DFT results

## Ce₃BaS₆ (P2₁/m)
r²SCAN+rVV10 results
magnetization M: 0.20 μB/atom

## CuNi2IrO6 (P1)
r²SCAN+U results
magnetization M: 0.20 μB/atom

## Sn₂MnZr₃Hf₃ (P6̄2m)
DFT (r2SCAN) results
magnetization M: 0.00 μB/atom

## CsFeScF6 (C2)
r²SCAN+U results
magnetization M: 0.44 μB/atom

## Ni₂MnFe₃P₆O₂₄ (R3)
r²SCAN+U results
magnetization M: 0.59 μB/atom

## In₇Pt₂Ce (I4/mmm)
DFT (r2SCAN) results
magnetization M: 0.00 μB/atom

## AuAgPd₃ (C2/m)
DFT (r2SCAN) results
magnetization M: 0.04 μB/atom

## RhLi₂Cl₆ (P2₁/c)
DFT (r2SCAN) results
magnetization M: 0.00 μB/atom

## AlPd₃Mn₂ (P2/m)
DFT (r2SCAN) results
magnetization M: 0.00 μB/atom

## spinel Cr₄FeCuS₈
DFT (r2SCAN) results
magnetization M: 0.50 μB/atom
experiment: Fe0.5Cu0.5Cr2S4 (alloy, cation-ordered spinel, F-43m): saturation moment per atom 0.247 μB (298 K, room temperature, not low-temperature saturation, vibrating sample magnetometer)

## NpBiTl₂S₄ (P2/m)
r²SCAN+rVV10 results
magnetization M: 0.00 μB/atom

## GaCuTi₄ (Cmmm)
DFT (r2SCAN) results
magnetization M: 0.00 μB/atom